At the PBE level, Nb1 O1 Se1 (space group P6$_3$mc) (remark: doubtful: it includes the strain energy of another functional's geometry) shows a formation energy of -1.4 eV per atom.